DFT results

formula & symmetry & case & theory & distance between Zr and its nearest neighbor As in the +1 charge state [angstrom] & Δr(Zr) from the lattice site, q = +1 [angstrom] & distance between Zr and its nearest neighbor As in the 0 charge state [angstrom] & Δr(Zr) from the lattice site, q = 0 [angstrom] \\
\hline
Al2SbAs & P-4m2 & Zr on Al's site, an ordered alloy & DD-RSH-CAM & 2.60 & 0.16 & 2.63 & 0.34 \\